At the LDA level, neutral V$_\text{Zr}$ in HfZr$_2$B$_6$ [P-31m] (calculated in a cell of 27 atoms) shows a density of states within about 0.4 eV of the Fermi energy of 0.186 states/eV per atom.
At the r2SCAN level, neutral V$_\text{Ta}$ in TaW$_6$Mo [Cmmm] (calculated in a cell of 32 atoms) shows a density of states within about 0.4 eV of the Fermi energy of 0.450 states/eV per atom.
According to r2SCAN, neutral Ge$_\text{i}$ in ordered La$_4$Ge$_{2.5}$Sn$_{0.5}$ [I-4] (calculated in a cell of 28 atoms) has a density of states within about 0.4 eV of the Fermi energy of 0.440 states/eV per atom.
At the r2SCAN level, neutral V$_\text{La}$ in NaCl-type LaSb (calculated in a cell of 32 atoms) shows a density of states within about 0.4 eV of the Fermi energy of 0.401 states/eV per atom.
At the LDA level, Ba3Ag7In2 [R-3m] shows a density of states within about 0.4 eV of the Fermi energy of 0.503 states/eV per atom.
At the TM level, neutral V$_\text{N}$ in Sc$_2$NS [P6$_3$/mmc] (calculated in a cell of 32 atoms) shows a density of states within about 0.4 eV of the Fermi energy of 0.401 states/eV per atom.
According to r2SCAN+D3(BJ), neutral Se$_\text{i}$ in HfPt$_4$Se$_{10}$ [P-3m1] (calculated in a cell of 45 atoms) has a density of states within about 0.4 eV of the Fermi energy of 0.189 states/eV per atom.
At the PBEsol level, Sc substituting for Hf in Hf2Ni3Cu4 [C2/m] (1 in 8) shows a density of states within about 0.4 eV of the Fermi energy of 0.538 states/eV per atom.
According to BEEF-vdW, Hf6Nb6SnSi3 [R-3] has a density of states within about 0.4 eV of the Fermi energy of 0.989 states/eV per atom.
At the HSE06 level, MgCu$_4$Bi [F-43m] (remark: doubtful) shows a density of states within about 0.4 eV of the Fermi energy of 0.300 states/eV per atom.
According to HSE06, L12 NbCo$_3$ has a density of states within about 0.4 eV of the Fermi energy of 0.414 states/eV per atom.
According to PBEsol, Li$_2$PdSb [F-43m] has a density of states within about 0.4 eV of the Fermi energy of 0.305 states/eV per atom.
According to HISS, a neutral Ti vacancy (next to 8 Ti) in Ti4Rh3 [R-3] (28-atom cell) has a density of states within about 0.4 eV of the Fermi energy of 0.763 states/eV per atom.
According to r2SCAN+SOC, Cd$_\text{Pd}$ in A15 Ti$_3$Pd (1 out of 8) has a density of states within about 0.4 eV of the Fermi energy of 1.224 states/eV per atom.
According to PBEsol, TiTa$_2$Si$_5$Ge [C2] has a density of states within about 0.4 eV of the Fermi energy of 0.276 states/eV per atom and an excess enthalpy over a mechanical mixture of C222 TiTa$_2$Ge$_6$ and C222 TiTa$_2$Si$_6$ of 7.829 meV atom⁻¹.
At the r2SCAN level, Sc$_6$P$_2$As$_3$Sb [C2/m] shows a density of states within about 0.4 eV of the Fermi energy of 0.127 states/eV per atom, a G$_H$ of 57.17 GPa, a Young's modulus (Voigt–Reuss–Hill average) of 141.4 GPa, a ν (Hill average) of 0.237, a v$_L$ (polycrystal) of 6.055 km/s and a v$_t$ (polycrystal) of 3.554 km/s.